First-principles data

TaCoNiGa [P42/mmc] | HSE06 (remark: doubtful: it includes the strain energy of another functional's geometry) | energy difference ΔE with respect to the F-43m ordered configuration -229.8 meV per atom
tetragonal ordered Sn0.5Si0.5O2 [P4122] | OFR2 | energy difference ΔE with respect to the F-43m ordered configuration 25.02 meV per atom